Ag2InAlO4 (space group P3) / r2SCAN / heat of formation: -1.67 eV per atom
PtInSi₂ (space group No. 14) / r2SCAN / heat of formation: -0.29 eV per atom
Ag4P3 (space group P-1) / r2SCAN+rVV10 / heat of formation: 0.02 eV per atom
Au₅Ge₂As₃ (space group No. 2) / r2SCAN+rVV10 / heat of formation: -0.06 eV per atom
Cu₂RuO₅ (space group No. 15) / r2SCAN / heat of formation: -0.83 eV per atom
Zn5Al6SiO16 (space group P2/m) / HSE06 / heat of formation: -2.58 eV per atom
Co2Al2S5 (space group Pc) / r2SCAN+rVV10 / heat of formation: -0.91 eV per atom
BaCo₂SnN₂ (space group No. 2) / r2SCAN / heat of formation: -0.27 eV per atom